Computed values

Task: estimate the r²SCAN+D3(BJ) result for monoclinic Mg<sub>2</sub>BrI<sub>3</sub> [Pm, no. 6].
Answer: hole mass (harmonic mean over directions) 0.716 m_e

Task: estimate the DFT (r2SCAN) result for monoclinic BiSb<sub>3</sub>O<sub>2</sub>S<sub>4</sub> [Cm, no. 8] (remark: doubtful).
Answer: hole mass (harmonic mean over directions) 0.904 m_e

Task: estimate the DFT (r2SCAN) result for orthorhombic PbSi<sub>2</sub>Ge<sub>3</sub> [C222<sub>1</sub>, no. 20] (remark: doubtful: the gap is so narrow that the bands may be inverted).
Answer: hole mass (harmonic mean over directions) 0.065 m_e

Q: What does DFT-PBEsol give for orthorhombic ScAgHfS<sub>4</sub> [Imma, no. 74]?
A: The hole mass (harmonic mean over directions) is 0.323 m_e.

Q: What does HSE06+D3(BJ) give for triclinic Zr<sub>4</sub>I<sub>4</sub>Br<sub>3</sub>Cl [P1, no. 1]?
A: The hole mass (harmonic mean over directions) is 0.870 m_e and the energy of mixing from ZrICl and ZrIBr in the Cm structure is 1.229 meV/atom.

Task: estimate the DFT (r2SCAN) result for CsZnCd3PAs2 [Fmmm].
Answer: hole mass (harmonic mean over directions) 0.284 m_e

Q: What does r²SCAN+D3(BJ) give for a sheet of Ca2PbBr6 [C2/m] (2 layers)?
A: The hole mass (harmonic mean over directions) is 2.113 m_e.

Task: estimate the r²SCAN+SOC result for orthorhombic Ti<sub>3</sub>Pt<sub>3</sub>Ge<sub>2</sub>Si [Imm2, no. 44].
Answer: hole mass (harmonic mean over directions) 0.642 m_e

Q: What does DFT-PBEsol give for tetragonal Nb<sub>2</sub>Ir<sub>2</sub>GaBi [I-42d, no. 122]?
A: The hole mass (harmonic mean over directions) is 0.464 m_e.

Task: estimate the optB88-vdW result for an isolated sheet of rhombohedral InGaSTe [R3m, no. 160] (3 layers).
Answer: hole mass (harmonic mean over directions) 2.129 m_e

Task: estimate the HLE16 result for monoclinic RbKLiAs [P2<sub>1</sub>/m, no. 11] (remark: doubtful).
Answer: hole mass (harmonic mean over directions) 5.412 m_e

Task: estimate the DFT-PBEsol result for monoclinic Mg<sub>2</sub>CdZnO<sub>4</sub> [Cm, no. 8] (remark: doubtful).
Answer: hole mass (harmonic mean over directions) 0.751 m_e

Task: estimate the DFT-PBEsol result for rhombohedral Cs<sub>5</sub>CuBi<sub>2</sub> [R-3m, no. 166].
Answer: hole mass (harmonic mean over directions) 0.750 m_e, shear modulus (Hill average) 4.46 GPa, Young's modulus (Hill average) 12.01 GPa, elastic constant C11 23.64 GPa and elastic constant C12 10.34 GPa

Q: What does DFT-PBEsol give for monoclinic CdZn<sub>4</sub>S<sub>4</sub>Te [C2, no. 5]?
A: The hole mass (harmonic mean over directions) is 0.460 m_e.

Q: What does DFT-PBEsol give for orthorhombic BaSr<sub>7</sub>Pb<sub>2</sub>Te<sub>10</sub> [Amm2, no. 38] (remark: doubtful)?
A: The hole mass (harmonic mean over directions) is 0.227 m_e.

Q: What does r²SCAN+rVV10 give for monoclinic HfSnS<sub>4</sub> [C2/c, no. 15]?
A: The hole mass (harmonic mean over directions) is 0.998 m_e.

Q: What does r²SCAN+rVV10 give for In2Al3As5 [Cm]?
A: The hole mass (harmonic mean over directions) is 0.212 m_e.

Q: What does DFT (r2SCAN) give for tetragonal Cs<sub>5</sub>HBr<sub>4</sub> [I4/mmm, no. 139]?
A: The hole mass (harmonic mean over directions) is 2.113 m_e.

Q: What does r²SCAN+D3(BJ) give for rhombohedral CdAt<sub>2</sub> [R-3m, no. 166] (remark: doubtful)?
A: The hole mass (harmonic mean over directions) is 0.767 m_e.

Task: estimate the TPSS result for an isolated sheet of rhombohedral germanium selenide [R-3m, no. 166] (1 layer).
Answer: hole mass (harmonic mean over directions) 1.779 m_e

Q: What does PBEsol+D3(BJ) give for an isolated sheet of trigonal AlPSiS [P3m1, no. 156] (2 layers)?
A: The hole mass (harmonic mean over directions) is 2.944 m_e.

Task: estimate the DFT (r2SCAN) result for orthorhombic Ag<sub>2</sub>SiTe<sub>3</sub> [Cmc2<sub>1</sub>, no. 36].
Answer: hole mass (harmonic mean over directions) 0.520 m_e

Q: What does r²SCAN+D3(BJ) give for Cu2TeCl6 [R-3] (remark: doubtful)?
A: The hole mass (harmonic mean over directions) is 3.508 m_e.

Q: What does DFT (r2SCAN) give for monoclinic PbMgAsO<sub>4</sub>Cl [C2/c, no. 15] (remark: doubtful)?
A: The hole mass (harmonic mean over directions) is 2.497 m_e.